Simulation summary

fluorite calcium fluoride, vanadium replacing calcium
functional: HSE06 hybrid DFT
remark: less sure for a partly filled d or f shell; the host's gap may be too narrow; this method missed its lab check
transition level above valence band (+2/+1): 2.18 eV
transition level below conduction band (+2/+1): 7.26 eV
transition level above valence band (+1/0): 5.52 eV
transition level below conduction band (+1/0): 3.92 eV
transition level above valence band (0/-1): 8.71 eV
transition level below conduction band (0/-1): 0.74 eV

amorphous Si2N2O with 1.7 NH2, 3.4 OH and 3.4 NH per nm², reaction O-H* + BCl3 → O-BCl2* + HCl, 1.18 nm² cell, gas at 10 Pa
functional: transition-state theory on ωB97M-V//r²SCAN+rVV10
remark: r2SCAN+rVV10 missed its lab check on sticking probabilities; a lower path may exist; a proton moves first, over the path's highest saddle; its edge-sharing tetrahedra may be unusually reactive; one patch of a glass that a learned potential made; the slab has a lower form
log10 of the reaction probability per collision (250 °C): 0.0

Cl at the Σ5 (310)[001] symmetric tilt grain boundary in bcc Mo, taking the place of molybdenum atoms, 3.19 solute atoms per square nanometre
functional: LAK + Landauer transport
remark: the same calculation in r2SCAN missed its lab check on pure metals' clean boundaries; may not be converged
specific resistance added to the clean boundary's: 0.242 fΩ m²
specific resistance: 0.945 fΩ m²
mean electron reflection probability: 52.8 %
Landauer conductance per area: 0.5588 ×10¹⁵ S/m²

Pca2_1 Hf₀.₅Zr₀.₅O₂ (111) slab in vacuum (4 cation layers), polar c axis, layer-by-layer Hf/Zr ordering, no adsorbates
functional: r²SCAN+rVV10
remark: not checked against measurements; the k-mesh can miss a band edge
electron affinity (from the bulk band edge, polarization's positive face): 2.00 eV
electron affinity (from the bulk band edge, polarization's negative face): 3.50 eV